{"compound": "a-InGaZnO4", "system": "O atom (bonded to 2 In and 2 Zn; 3.11 Å from the defect) at an O vacancy holding one H (charge +1; as H on metal; the missing O was bonded to 3 In and 1 Zn; nearest metals In at 2.1 Å, In at 2.3 Å, In at 2.4 Å, Zn at 2.4 Å and Zn at 3.0 Å)", "method": "r2SCAN", "remark": "such values missed their lab check; a learned potential made the glass", "C_Q (e²qQ/h) of ¹⁷O [MHz]": 4.03, "ηQ": 0.70}